Simulation summary

HSE06 predicts that monoclinic ordered AgTe₀.₅S₁.₅ [Cc, #9] has a calculated direct gap E_g^dir of 1.95 eV and a calculated band gap including spin-orbit coupling of 1.92 eV.